DFT results

CuZrF6 (R-3, #148) | DFT-HSE06 | largest spin moment on one atom: 0.886 μB
CaNi2Ga (P63/mmc, #194) | DFT-PBEsol | lowest optical phonon at the zone centre (negative if imaginary): 45.97 cm⁻¹
FeNi7B4 (Cmm2, #35) | HSE12 (remark: doubtful) | volume: 8.8 Å³ per atom
MgGe6 (Cmcm, #63), using the NaGe6 cell parameters | DFT-r2SCAN | mean distance to the nearest neighbour: 2.592 Å | mean distance from the Mg site to its 14 nearest neighbours: 3.442 Å
Sr2SnTe3 (P-3m1), on the lattice of Ca2SnTe3 | DFT-HSE06 | elastic constant C33: 76.23 GPa | elastic constant C44: 46.63 GPa | Poisson's ratio (Hill average): 0.290 | longitudinal speed of sound in a polycrystal: 3.968 km/s | transverse speed of sound in a polycrystal: 2.158 km/s | elastic Debye temperature: 224.2 K
CoNi2Cu2Al5 (P4mm) | DFT-HSE06 | transverse speed of sound in a polycrystal: 3.744 km/s | elastic Debye temperature: 536.3 K
MgSc2Zr (P4/mmm, #123) | DFT-r2SCAN | lattice constant a: 3.289 Å | lattice constant c: 8.802 Å | density: 3.583 g/cm³ | mean distance to the nearest neighbour: 3.192 Å
AgInS2O8 (C2/m, #12) | MACE-MPA-0 (machine-learned potential) | volume: 14.7 Å³ per atom
SrNiGe2 (Cmcm, #63), +2.4% biaxial strain in (010), no Poisson relaxation | DFT-PBEsol | calculated band gap: 0.00 eV
Cu4AgAl5 (P4/mmm, #123), [110] axis strained uniaxially by +2.4% | DFT-r2SCAN | density of states within about 0.2 eV of the Fermi level: 0.294 states/eV per atom
Sr3Al3Si2SbO14 (P321, #150) | RS-DDH | calculated band gap: 7.44 eV
NiAgPd2Au2 (P3m1, #156) | MACE-MPA-0 (machine-learned potential) | energy of formation: 0.05 eV per atom
C4H12Br4FeP (F-43m, #216), at 2 GPa | HSE06+D3 | net moment: 0.23 μB per atom
ZrCoGe2 (P4/nmm, #129) | MACE-MPA-0 (machine-learned potential) | elastic constant C44: 88.40 GPa | Poisson's ratio (Hill average): 0.253 | longitudinal speed of sound in a polycrystal: 5.588 km/s | transverse speed of sound in a polycrystal: 3.215 km/s | elastic Debye temperature: 419.9 K
TiVS3Se (Pm) | DFT-r2SCAN | density of states within about 0.2 eV of the Fermi level: 0.325 states/eV per atom | spin polarisation near the Fermi level: 76.19 % | largest spin moment on one atom: 1.191 μB
Ruddlesden-Popper Ba2ZrO4, [001]–[100] shear strain: +3% | DFT-HSE06 | calculated band gap: 4.63 eV
Be3Zn3S4Te2 (P3m1, #156) | BEEF-vdW | energy of formation: -0.69 eV per atom
Cu9In2Ge (P4/mmm, #123), -1% (110) biaxial strain | DFT-r2SCAN | strain normal to the (110) plane: 0.928 %
Be2PbS3 (P-3m1, #164) | MACE-MPA-0 (machine-learned potential) | lowest optical phonon at the zone centre (negative if imaginary): -292.3 cm⁻¹
V2TeSe6 (C2/m) | r2SCAN+rVV10 | energy of formation: -0.54 eV per atom
TiPd2 (I4/mmm, #139), [100] axis strained uniaxially by -3% | MEAM (force field) | volume: 15.1 Å³ per atom
Sb2Ga2SSe5 (Cm, #8), [001] axis strained uniaxially by -1.5% | HSE06+D3 | lattice constant a: 20.03 Å | lattice constant b: 3.736 Å | lattice constant c: 6.782 Å | density: 5.533 g/cm³ | mean distance to the nearest neighbour: 2.576 Å | shortest distance from Ga to its first shell of neighbours: 2.452 Å
Cu3Bi (R-3m) | PET-OMAD-S (machine-learned potential) (remark: without LO-TO splitting) | top optical phonon: 245 cm⁻¹
Hf2Zr2CN3 (P3m1), at 1.5 GPa | DFT-r2SCAN | density of states within about 0.2 eV of the Fermi level: 0.245 states/eV per atom
Mn3FeNi2 (P4/mmm, #123) | MEAM (force field) | elastic constant C11: 117.8 GPa | elastic constant C12: 194.9 GPa | elastic constant C13: 140.8 GPa | elastic constant C33: 193.5 GPa | elastic constant C44: 94.70 GPa
CdH2 (Pbcn, #60) | DFT-PBEsol | density: 5.620 g/cm³ | mean distance to the nearest neighbour: 1.929 Å | lattice constant a: 4.619 Å | lattice constant b: 5.767 Å | lattice constant c: 5.077 Å | mean distance from the Cd site to its 6 nearest neighbours: 2.033 Å
Zn2HgS2Te (I-4m2) | Stillinger-Weber (force field) (remark: without LO-TO splitting) | top optical phonon: 423 cm⁻¹
CuAgC8P6 (Cm, #8) | rev-vdW-DF2 | volume: 18.9 Å³ per atom
CoNi3 (P-6m2, #187), +0.5% (0001) biaxial strain | CHGNet 0.3.0 (machine-learned potential) | energy relative to the unstrained cell: 0.579 meV/atom | mean in-plane stress, positive in tension: 1.629 GPa
Hf3Ru4Ge4 (Immm), on the lattice of Hf3Ni4Ge4 | vdW-DF3-opt1 | calculated band gap: 0.00 eV
TiNbMn4 (F-43m) | DFT-r2SCAN (remark: doubtful) | net moment: 0.90 μB per atom
Nb3P4 (Immm, #71) | DFT-HSE06 (remark: without LO-TO splitting) | top optical phonon: 705 cm⁻¹